crystal; symmetry; theory; remark; elastic constant C44 [GPa]; Poisson's ratio (Hill average); longitudinal speed of sound in a polycrystal [km/s]; transverse speed of sound in a polycrystal [km/s]; elastic Debye temperature [K]
HgNaSbSe4; I-4, No. 82; MACE-MPA-0 (machine-learned potential); doubtful: it relaxed to a cell whose proportions differ from the given one's by over 8%; 4.66; 0.352; 1.908; 0.913; 94.13
PtZrGe; P6_3mc, No. 186; PET-OMAD-S (machine-learned potential); -; 73.32; 0.325; 4.459; 2.268; 291.4